1. Ta2Cu3 (I4/mmm): PBEsol formation energy from the elements 0.1 eV/atom
2. YIn2Ga2N5 (Immm, orthorhombic): MACE-MPA-0 (machine-learned potential) formation energy from the elements -0.2 eV/atom